Crystal  Space group  Functional  Result
GeSSc2  I-42d, tetragonal  PBEsol  cell volume per atom 25.7 Å³/atom
K2ClBr  R-3m  HSE06  theoretical electronic band gap 5.71 eV